Calculated properties

5-layer stack of InSe in AbbA BccB AbbA BccB CaaC stacking, anion positions in capital letters, lowest atomic plane first by r2SCAN+rVV10 (remark: not checked against measurements) → average electrostatic potential at the atoms of layer 5 relative to those of layer 4 (layers numbered from the bottom) -15.5 mV, interlayer electron transfer from layer 4 up to layer 5 0.43 ×10¹² cm⁻²